When the monoclinic yttrium scandium indium nitride YScIn2N4(010) surface (space group No. 11) (8.3 Å film) is calculated with DFT-HSE06, the average nearest-neighbor distance is 2.189 Å, the geometric slab thickness excluding atomic radii is 6.726 Å and the shortest interatomic contact is 2.058 Å. When the (010) surface of TaPd2 (space group Immm) (9.6 Å film) is calculated with DFT-r2SCAN, the average nearest-neighbor distance is 2.731 Å, the geometric slab thickness excluding atomic radii is 7.659 Å and the shortest interatomic contact is 2.691 Å.